{"compound": "HfTiGe", "space_group": "P4/nmm, No. 129", "system": "neutral Ti-on-Ge antisite (Ti_Ge), 24-site supercell, all Δμ = 0 relative to the elemental phases", "method": "DFT (r2SCAN)", "defect formation energy [eV]": 3.63}
{"compound": "Sr4N2HBr", "space_group": "R-3m, No. 166", "system": "neutral vacant H site (Va_H), 32-site supercell, all Δμ = 0 relative to the elemental phases", "method": "DFT (r2SCAN)", "defect formation energy [eV]": 1.17}
{"compound": "HfZrGa6", "space_group": "P4/mmm, No. 123", "system": "neutral Hf-on-Ga antisite (Hf_Ga) (next to 8 Ga and 4 Zr), 32-site supercell, all Δμ = 0 relative to the elemental phases", "method": "DFT (PBEsol)", "defect formation energy [eV]": 0.09}
{"compound": "CdZn3Se2Te2", "space_group": "Pmm2, No. 25", "system": "neutral vacant Zn site (Va_Zn) (next to 4 Te), 32-site supercell, all Δμ = 0 relative to the elemental phases", "method": "SevenNet-0 (machine-learned potential)", "defect formation energy [eV]": 1.53}
{"compound": "Mo4Pt3Ag", "space_group": "Cmm2", "system": "neutral N interstitial, 32-atom cell, from the pure elements", "method": "r²SCAN+SOC", "remark": "doubtful: it includes the strain energy of another functional's geometry", "defect formation energy [eV]": 0.14}
{"compound": "Y4Rh3Pd", "space_group": "P4/mmm, No. 123", "system": "neutral vacant Pd site (Va_Pd), 32-site supercell, all Δμ = 0 relative to the elemental phases", "method": "MS-B86bl", "remark": "doubtful: it includes the strain energy of another functional's geometry", "defect formation energy [eV]": 1.72}
{"compound": "YRh4NiGa2", "space_group": "P4/mmm", "system": "neutral Ga-on-Y antisite, 32-atom cell, from the pure elements", "method": "DFT (r2SCAN)", "defect formation energy [eV]": 0.77}
{"compound": "InB4Sb5", "space_group": "Cm, No. 8", "system": "neutral vacant Sb site (Va_Sb) (next to 3 B), 30-site supercell, all Δμ = 0 relative to the elemental phases", "method": "SevenNet-0 (machine-learned potential)", "defect formation energy [eV]": 0.71}
{"compound": "Cd3Zn4S7", "space_group": "Cm, No. 8", "system": "neutral S self-interstitial (S_i), 28-site supercell, all Δμ = 0 relative to the elemental phases", "method": "OFR2", "remark": "doubtful: it includes the strain energy of another functional's geometry", "defect formation energy [eV]": 1.37}
{"compound": "In5Al2Sb7", "space_group": "P1", "system": "neutral Sb-on-In antisite (site 2 of 3), 42-atom cell, from the pure elements", "method": "hybrid DFT (HSE06)", "remark": "doubtful: it includes the strain energy of another functional's geometry", "defect formation energy [eV]": 1.66}
{"compound": "HfPtSi2", "space_group": "Pmn21", "system": "neutral Pt vacancy, 32-atom cell, from the pure elements", "method": "MACE-MPA-0 (machine-learned potential)", "defect formation energy [eV]": 1.66}
{"compound": "InAlNSb", "space_group": "P3m1", "system": "neutral Sb-on-In antisite (3-fold site), 32-atom cell, from the pure elements", "method": "SevenNet-0 (machine-learned potential)", "defect formation energy [eV]": 0.89}
{"compound": "ScCo4Al8", "space_group": "I4/mmm", "system": "neutral Co vacancy, 26-atom cell, from the pure elements", "method": "DFT (r2SCAN)", "defect formation energy [eV]": 1.58}
{"compound": "Nb7Mo5", "space_group": "Cmmm, No. 65", "system": "neutral vacant Mo site (Va_Mo) (next to 8 Nb), Mo-rich environment, 24 atoms per supercell", "method": "DFT (r2SCAN)", "defect formation energy [eV]": 3.11}
{"compound": "Co5Se8", "space_group": "I-4m2", "system": "neutral Se interstitial, 26-atom cell, Co-rich", "method": "DFT (r2SCAN)", "defect formation energy [eV]": 2.81}
{"compound": "ZrNbNO3", "space_group": "P21, No. 4", "system": "neutral vacant O site (Va_O) (next to 1 Nb and 2 Zr), 24-site supercell, all Δμ = 0 relative to the elemental phases", "method": "DFT (r2SCAN)", "defect formation energy [eV]": 5.71}
{"compound": "NbFe2In", "space_group": "Fm-3m, No. 225", "system": "neutral In-on-Fe antisite (In_Fe), 32-site supercell, all Δμ = 0 relative to the elemental phases", "method": "DFT (PBEsol)", "remark": "doubtful", "defect formation energy [eV]": 2.36}
{"compound": "Pb2GeBr6", "space_group": "P-31m, No. 162", "system": "neutral vacant Pb site (Va_Pb), 27-site supercell, all Δμ = 0 relative to the elemental phases", "method": "DFT (LDA)", "remark": "doubtful: it includes the strain energy of another functional's geometry", "defect formation energy [eV]": 3.26}
{"compound": "CuGeF6", "space_group": "P-1, No. 2", "system": "neutral vacant Cu site (Va_Cu), 32-site supercell, all Δμ = 0 relative to the elemental phases", "method": "SevenNet-l3i5 (machine-learned potential)", "defect formation energy [eV]": 4.64}
{"compound": "SrPb2O2Cl2", "space_group": "C2/m, No. 12", "system": "neutral Pb-on-Sr antisite (Pb_Sr), 28-site supercell, all Δμ = 0 relative to the elemental phases", "method": "DFT (LDA)", "remark": "doubtful: it includes the strain energy of another functional's geometry", "defect formation energy [eV]": 4.01}
{"compound": "V4AlSe8", "space_group": "F-43m, No. 216", "system": "neutral Se self-interstitial (Se_i), 26-site supercell, all Δμ = 0 relative to the elemental phases", "method": "PET-OMat-S (machine-learned potential)", "defect formation energy [eV]": 2.08}
{"compound": "LaAgSb2", "space_group": "P4/nmm, No. 129", "system": "neutral B in an interstitial position (B_i), 32-site supercell, all Δμ = 0 relative to the elemental phases", "method": "DFT (r2SCAN)", "defect formation energy [eV]": 2.77}
{"compound": "MgZr3C2", "space_group": "P63/mmc, No. 194", "system": "neutral C self-interstitial (C_i), 36-site supercell, all Δμ = 0 relative to the elemental phases", "method": "DFT (r2SCAN)", "defect formation energy [eV]": 0.06}
{"compound": "Mg2PtGaO6", "space_group": "R3, No. 146", "system": "neutral vacant O site (Va_O) (site 1 of 2), 40-site supercell, all Δμ = 0 relative to the elemental phases", "method": "DFT (PBEsol)", "defect formation energy [eV]": 2.49}